{"formula": "IrO2(100) surface", "sg": "P4_2/mnm, tetragonal", "case": "d_slab = 6.8 Å", "xc": "PBEsol", "density of states within about 0.2 eV of the Fermi level [states/eV per atom]": 0.809}
{"formula": "MoCrSi2", "sg": "P21", "case": "(001) surface, 4.7 Å film", "xc": "RPBE", "remark": "doubtful", "density of states within about 0.2 eV of the Fermi level [states/eV per atom]": 0.832}
{"formula": "Au2Ag", "case": "(0001) film, about 14 Å thick ({111} on the underlying cubic axes)", "xc": "LDA", "density of states within about 0.2 eV of the Fermi level [states/eV per atom]": 0.266}
{"formula": "Hf2Au(001) surface", "sg": "I4/mmm, tetragonal", "case": "d_slab = 11.5 Å", "xc": "PW91", "density of states within about 0.2 eV of the Fermi level [states/eV per atom]": 1.385}
{"formula": "Si2CGe", "sg": "P3m1, trigonal", "xc": "PBEsol", "density of states within about 0.2 eV of the Fermi level [states/eV per atom]": 0.254, "mean Fermi velocity [10⁵ m/s]": 5.606}
{"formula": "rock salt NbC(001) surface", "sg": "Fm-3m, cubic", "case": "d_slab = 6.7 Å", "xc": "PBEsol", "density of states within about 0.2 eV of the Fermi level [states/eV per atom]": 0.418}
{"formula": "LiMoC2", "sg": "R-3m, rhombohedral", "xc": "r2SCAN", "density of states within about 0.2 eV of the Fermi level [states/eV per atom]": 0.333, "mean Fermi velocity [10⁵ m/s]": 4.605}
{"formula": "lacunar spinel Mo4GaSe8(001) surface", "case": "d_slab = 5.1 Å", "xc": "PBEsol", "density of states within about 0.2 eV of the Fermi level [states/eV per atom]": 0.328, "spin polarisation near the Fermi level [%]": 6.78, "largest spin moment on one atom [μB]": 0.135}
{"formula": "TaNb4N5", "sg": "I4/m", "case": "(001) surface, 4.3 Å film", "xc": "PBE", "remark": "doubtful", "density of states within about 0.2 eV of the Fermi level [states/eV per atom]": 0.540}
{"formula": "LiSc2Ga2(100) surface", "sg": "P4/mbm, tetragonal", "case": "d_slab = 6.9 Å", "xc": "PBE", "density of states within about 0.2 eV of the Fermi level [states/eV per atom]": 1.213}
{"formula": "PtNi2Al3", "sg": "Cmmm", "case": "(100) surface, 8.3 Å film", "xc": "LDA (VWN)", "density of states within about 0.2 eV of the Fermi level [states/eV per atom]": 0.439}
{"formula": "TiWN", "sg": "P3m1, trigonal", "xc": "PBE", "density of states within about 0.2 eV of the Fermi level [states/eV per atom]": 0.425, "mean Fermi velocity [10⁵ m/s]": 5.227, "shear modulus (Hill average) [GPa]": 133.1, "Young's modulus (Hill average) [GPa]": 340.6, "elastic constant C11 [GPa]": 457.4, "elastic constant C12 [GPa]": 121.5}
{"formula": "RuFe2(100) surface", "sg": "Fmmm, orthorhombic", "case": "d_slab = 4.3 Å", "xc": "PBE", "density of states within about 0.2 eV of the Fermi level [states/eV per atom]": 1.676, "spin polarisation near the Fermi level [%]": -14.65, "largest spin moment on one atom [μB]": 2.880}
{"formula": "VPt2", "case": "(001) film, ~13 Å thick, outermost Pt replaced by Ni", "xc": "vdW-DF", "density of states within about 0.2 eV of the Fermi level [states/eV per atom]": 1.199, "spin polarisation near the Fermi level [%]": 4.13, "largest spin moment on one atom [μB]": 0.702}
{"formula": "half-Heusler MgPtSb(110) surface", "case": "d_slab = 6.7 Å", "xc": "PBEsol", "density of states within about 0.2 eV of the Fermi level [states/eV per atom]": 0.561}
{"formula": "1T-TaS2", "case": "sheet, 1 monolayer", "xc": "rev-vdW-DF2", "density of states within about 0.2 eV of the Fermi level [states/eV per atom]": 0.520}
{"formula": "WTiS2Se2", "sg": "Cm, monoclinic", "xc": "LDA", "density of states within about 0.2 eV of the Fermi level [states/eV per atom]": 0.451}
{"formula": "ZrNi", "case": "(010) film, ~10 Å thick, outermost Zr replaced by Ti", "xc": "PBE", "density of states within about 0.2 eV of the Fermi level [states/eV per atom]": 1.238}
{"formula": "tr6-CaSi2(11-20) surface", "case": "d_slab = 5.8 Å", "xc": "PBE", "density of states within about 0.2 eV of the Fermi level [states/eV per atom]": 0.445}
{"formula": "Mg3Sc", "case": "(111) film, ~8 Å thick, outermost Mg replaced by Al", "xc": "PBE", "density of states within about 0.2 eV of the Fermi level [states/eV per atom]": 0.917}
{"formula": "AuCu", "case": "(110) film, about 10 Å thick, with Ti for the outermost Au", "xc": "PBE", "remark": "doubtful", "density of states within about 0.2 eV of the Fermi level [states/eV per atom]": 0.986}
{"formula": "Pt4GeSi(100) surface", "sg": "C2/m, monoclinic", "case": "d_slab = 6.6 Å", "xc": "r2SCAN+SOC", "remark": "doubtful", "density of states within about 0.2 eV of the Fermi level [states/eV per atom]": 0.223}
{"formula": "Pd4Se(001) surface", "sg": "P-42_1c, tetragonal", "case": "d_slab = 11.3 Å", "xc": "LDA", "density of states within about 0.2 eV of the Fermi level [states/eV per atom]": 0.663}
{"formula": "Pt2Ni3(100) surface", "sg": "C2/m, monoclinic", "case": "d_slab = 7.5 Å", "xc": "PBE", "density of states within about 0.2 eV of the Fermi level [states/eV per atom]": 1.644, "spin polarisation near the Fermi level [%]": -69.46, "largest spin moment on one atom [μB]": 0.849}